Simulation summary

Compound; Case; Functional; Remark; ¹⁷O quadrupolar coupling constant C_Q [MHz]
non-crystalline InGaZnO4; "O atom (bonded to 2 In and 2 Zn; 2.60 Å from the defect) at interstitial H (charge -1; as a hydroxyl; nearest metals Ga at 2.3 Å, In at 2.8 Å, In at 2.9 Å, In at 3.2 Å and In at 3.3 Å)"; HSE06 on r2SCAN geometries; "such values missed their lab check; a learned potential made the glass; it may ionize in a larger cell; metals trap two of the electrons, and in HSE06 such forms are almost never as stable as charge +1"; -1.44